r2SCAN+U predicts that La2CuCoO6 (R-3) has a magnetic moment on the copper atom of -0.86 Bohr magnetons and a magnetic moment on the cobalt atom of 2.79 Bohr magnetons.
r²SCAN predicts that LaCoHf2N4 (Cmcm) has a magnetic moment on the cobalt atom of 1.69 Bohr magnetons.